Simulation summary

an As dangling bond (backed by two Ga) near the interface of Al2O3 on As-terminated GaAs(001), 0.7 Å into the GaAs from interface 1, the upper As-terminated (001) face of GaAs against Al2O3, total charge 0, reaction: among the atoms of As-H + HF, a step that breaks As-H and F-H and forms As-As and H-H | hybrid DFT (HSE06) (remark: one path at one site in one model; not checked against measurements) | energy of the final state with respect to the neutral passivated site alone and a free HF molecule -1.40 eV